| crystal | space group | case | theory | remark | formation enthalpy [eV/atom] |
|---|---|---|---|---|---|
| MnP-type zirconium monotelluride | - | - | DFT-PBEsol | - | -0.96 |
| V2CoNiSi2 | P-3m1, trigonal | (2,2) superlattice | DFT-r2SCAN | - | -0.48 |
| YAsTe | Pnma | - | r2SCAN+rVV10 | doubtful: it includes the strain energy of another functional's geometry | -1.36 |
| Ag2AlGaO4 | R-3m | 1 + 1 superlattice | MACE-MPA-0 (machine-learned potential) | - | -1.73 |
| IrAl5 | P4/mmm, tetragonal | - | DFT (LDA) | - | -0.31 |
| TiNbAl2 | P4/mmm | 2 + 2 superlattice | BEEF-vdW | - | -0.36 |
| AgInSeTe | R3m | - | DFT (LDA) | doubtful: it includes the strain energy of another functional's geometry | -0.16 |
| Ti2Mo2GeSi | P4mm, tetragonal | - | SevenNet-l3i5 (machine-learned potential) | - | -0.38 |
| In2TeSe | R3m, rhombohedral | - | DFT-r2SCAN | - | -0.44 |
| AgBi | Pmma, orthorhombic | - | PET-OMAD-S (machine-learned potential) | - | 0.04 |
| YScTa2Ir4Sb4 | Pm, monoclinic | (1,1) superlattice | DFT-r2SCAN | - | -0.90 |
| MgAlGaSe4 | P2, monoclinic | (2,2) superlattice | DFT-r2SCAN | - | -1.03 |
| MnRhZn2 | P4/mmm, tetragonal | - | DFT-r2SCAN | - | -0.36 |
| Zn4TeSSe2 | I-4, tetragonal | (1,1) superlattice | PET-OMat-S (machine-learned potential) | - | -0.65 |
| Rb4CuAgP2 | C2/m, monoclinic | (1,1) superlattice | DFT-r2SCAN | - | -0.40 |
| Ga2SSe2 | I41md | - | PBEsol+D3(BJ) | doubtful: it includes the strain energy of another functional's geometry | -0.55 |
| ZrTiSe2S2 | Pm | 1 + 1 superlattice | rev-vdW-DF2 | - | -1.41 |
| Rb2SrCaP2 | P-4m2 | - | DFT-r2SCAN | - | -0.91 |
| Sr3CaCuAgSb2 | Pmm2, orthorhombic | (1,1) superlattice | DFT-r2SCAN | - | -0.71 |
| LaTaO4 | P2/c | - | SCAN | doubtful: it includes the strain energy of another functional's geometry | -3.58 |
| BaSr2CaIr4 | Pm | 2 + 2 superlattice | DFT (LDA) | doubtful: it includes the strain energy of another functional's geometry | -0.11 |
| Cu3In | Pm-3m | - | DFT-PBEsol | - | 0.03 |
| SrZnIn2Sn | I4mm, tetragonal | - | SCAN | doubtful: it includes the strain energy of another functional's geometry | -0.44 |
| LaPt4 | I4/mmm, tetragonal | - | LDA+SOC | - | -0.44 |
| SrCaAg | Cmcm, orthorhombic | - | DFT (LDA) | doubtful: it includes the strain energy of another functional's geometry | -0.12 |
| Y2MnRh2 | Immm, orthorhombic | - | DFT-PBEsol | - | -0.53 |
| Ti10VCr | P-62m, hexagonal | (2,2) superlattice | DFT-r2SCAN | - | 0.09 |
| Sr2HgSn | P4/mmm | - | PET-MAD-S 1.6 (machine-learned potential) | - | -0.74 |
| ZrTiSi2 | Pmmm, orthorhombic | - | WC | - | -0.59 |
| RbScSeS | Pm, monoclinic | (3,3) superlattice | DFT-HSE06 | - | -1.85 |
| Nb6AlSb | F4_132, cubic | (2,2) superlattice | DFT-r2SCAN | - | -0.29 |
| Hf2Ti2In2AlGa | Pmm2, orthorhombic | (2,2) superlattice | r2SCAN+SOC | - | -0.36 |